First-principles data

Within r2SCAN meta-GGA, Sc2ZrPdCu2Al3 in Amm2 is found to have a quadrupole coupling size (Zr) of 15.0 MHz, a highest NQR line (Zr) of 4.35 MHz, a field gradient Vzz (Pd) of -5.60 ×10²¹ V/m², a field gradient's asymmetry (Pd) of 0.51, a quadrupole coupling size (Pd) of 89.4 MHz and a highest NQR line (Pd) of 25.6 MHz.